DFT results

| formula | symmetry | system | method | remark | result |
|---|---|---|---|---|---|
| Hf2Si2O5N2 in the amorphous state | - | reaction Hf-O + NH3 → Hf-NH2 + H-O of one molecule with one Hf-O bond, for cleavage of one 2.02 Å bond selected for a low transition-state energy, where the attacked Hf has 6 O neighbors and the departing O has 2 Hf neighbors, with an Hf–O–Hf angle of 104° | rev-vdW-DF2 on r2SCAN+rVV10 geometries | the same calculation in r2SCAN+rVV10 missed its lab check on reaction energies; a learned potential made the glass; other bonds change too; the search is unsure in glasses with a metal; includes a lasting rearrangement of the glass | energy of the product minus that of the free molecule plus the empty glass -0.81 eV |
| HfSiO4 | I41/amd | Al on Si's site next to N on O's site, charge +3, spin 1/2, about C1 symmetry, nucleus: Si with 4 O at 1.62 to 1.64 Å, 3.02 Å from the atom with the most spin | hybrid DFT (HSE06) | the isotropic part lacks core polarization | ²⁹Si HFC A_xx (principal value of smallest magnitude) 0.44 MHz; middle principal silicon-29 HFC value by magnitude 0.48 MHz; ²⁹Si A-tensor eigenvalue of greatest magnitude -0.98 MHz |
| α-cristobalite SiO2(101) with 4.9 NH2 per nm² | - | band of the N-H stretch of weakly hydrogen-bonded NH2 bonded to Hf and Si (the higher in wavenumber of 2 such; one mode per cell) at the reacting site after the step N-H* + Hf(NEtMe)4 → N-Hf(NEtMe)3* + HNEtMe, 1.6 nm² cell | DFT (PBEsol) | not checked against measurements; one of several forms of this termination; the product may have lower forms | infrared intensity per cell for polarization perpendicular to the surface 22 km/mol |
| amorphous As2Se3 | - | reaction As-Se + NH3 → As-NH2 + H-Se of one molecule with one As-Se bond, at one 2.41 Å bond picked as typical, with the attacked As bonded to 3 Se, and the leaving Se to 2 As at an angle of 94° to the bond | r2SCAN on r2SCAN+rVV10 geometries | barely checked against measurements; a learned potential made the glass; other bonds change too; probably about 0.2 eV too low, to judge by coupled cluster on molecules; includes the molecule's move from another atom, where it may react more easily; a higher saddle may lie on the way | activation energy E_a from the lowest-energy pre-reaction state at the bond 1.86 eV |
| cubic BN | - | nitrogen monovacancy neighboring a carbon-for-nitrogen substitution, charge +1, spin 1/2, about Cs symmetry, nucleus: B with 4 N at 1.55 to 1.60 Å, 2.41 Å from the atom with the most spin, mean of 2 alike | hybrid DFT (HSE06) | in a test radical the isotropic part was over 25% off the all-electron value | smallest-magnitude ¹¹B A-tensor principal component 4.46 MHz; middle ¹¹B hyperfine tensor eigenvalue (ordered by magnitude) 4.69 MHz; ¹¹B hyperfine tensor eigenvalue of largest magnitude 7.11 MHz; core-polarization correction to the ¹¹B Fermi-contact hyperfine coupling -0.50 MHz |
| monoclinic HfO2 | P21/c | Sn on Hf's site next to Y on Hf's site, charge -1, atom: O with 1 Sn at 1.99 Å, 1 Hf at 2.08 Å and 1 Y at 2.19 Å, 2.0 Å from the defect | HSE06 ΔSCF on r2SCAN geometries | such values missed their lab check | O 1s core-level shift relative to the same site in the perfect crystal -0.39 eV; O 1s core-level shift with respect to the site-averaged pristine bulk value -0.65 eV |
| initially bare ZrN(100), after adsorbing 9.5 I per nm² | - | reaction HI(g) → I(surface) + 1/2 H2(g), 0.84 nm² cell | RPBE//r2SCAN+rVV10 | not checked against measurements | mean energy change of the reaction on going from zero to this coverage -0.62 eV |
| interstitial Tl atom in fluorinated silicate glass (SiOF) containing 7% F | - | average of the lowest-energy sites of the cells | r2SCAN+rVV10 on r2SCAN geometries | not checked against measurements; the glass is a bond-switching model | E(1+/0) - E_VBM 5.29 eV |
| ligand-exchange equilibrium [Sb(OH)6]⁻ + H4SiO4 ⇌ [Sb(H3SiO4)(OH)5]⁻ + H2O in water | - | ligand, in any protonation state: silicate | ωB97M-V/SMD//B3LYP-D4 with 12 explicit outer waters | not checked against measurements, and ωB97M-V/SMD's mean absolute error on binding constants is 2.5 log units | log10(K_eq) at T = 25 °C 2.2; standard Gibbs free energy change for the reaction at 25 °C -12.4 kJ/mol |
| a shorted capacitor of polar (Pca21) ZrO2 (111) between Ru(0001) electrodes | - | 6 cation planes thick, hcp Ru strained to fit the film, abrupt single-domain model, polarization counted from cubic fluorite, with 1 O removed for each outermost cation at its top interface | RPBE on r2SCAN+rVV10 geometries | not checked against measurements; such voltages were far off in lab checks, mostly with the wrong sign | built-in potential V_bi (n-type Schottky barrier at the top electrode minus that at the bottom, at D = 0) -0.30 V |
| t-phase Hf0.5Zr0.5O2 (space group P42/nmc) with 6.25 cation% Sn | - | on a (111) polar-phase template at -2% epitaxial strain, in its own energetically favored orientation, one Hf15Zr15Sn2O64 quasirandom configuration | DFT (PBEsol) | the same calculation in r2SCAN+rVV10 missed its lab check; the tetragonal cell is distorted, and is tetragonal only on average | energy difference from the polar Pca2_1 film, E − E_film(Pca2_1) 11.7 meV per formula unit |
| amorphous 1:4:1 indium-gallium-zinc oxide | - | O atom (bonded to 3 Ga; 3.78 Å from the defect) at an O vacancy holding one H (charge -1; as H on metal; the missing O was bonded to 2 Ga; nearest metals Ga at 1.9 Å, Ga at 2.3 Å, Zn at 2.6 Å, Ga at 2.9 Å and Zn at 3.0 Å) | HSE06 on r2SCAN geometries | such values missed their lab check; a learned potential made the glass; metals trap two of the electrons, and in HSE06 such forms are almost never as stable as charge +1; the sign means little, as η is near 1 | ¹⁷O quadrupolar coupling constant C_Q 5.46 MHz |
| amorphous In-Ga-Zn oxide (In:Ga:Zn = 3:1:1) | - | O atom (bonded to 3 In and 1 Ga at 2.05 to 2.32 Å), defect-free, quenched sample 5 | HSE06 on r2SCAN geometries | such values missed their lab check; a learned potential made the glass; the sign means little, as η is near 1 | ¹⁷O quadrupolar coupling constant C_Q 2.83 MHz |
| β-Si3N4(0001) slab capped with 6.0 OH/nm² and 6.0 NH/nm² | - | etch step (*N)SiF3 + HF(g) → *NH + SiF4(g) (HF breaking the last Si-N back bond, with a neighbouring group of the surface as the proton's relay; once the site has reacted with 2 HF), simulation box with 1.50 nm² in-plane area | rev-vdW-DF2//r2SCAN+rVV10 | not checked against measurements; a better way to the gas may need less; the surface is metastable, as it has a lower form | desorption energy E_des of the volatile product 0.33 eV |
| BaF2(s) | Fm-3m | etch reaction BaF2(s) + PMe3(g) → BaF2(PMe3)(g) | rev-vdW-DF2//r2SCAN+rVV10 | only r2SCAN+rVV10 has a lab check's verdict | overall reaction energy, normalized per atom removed 3.11 eV |
| CH4 adsorbed on Ge(111), with one H on each top Ge atom | - | coverage 0.80 per nm², intact | r2SCAN+rVV10 | - | net charge of the adsorbed species by Bader partitioning -0.01 e; vacuum-level change caused by the adsorbate -0.02 eV |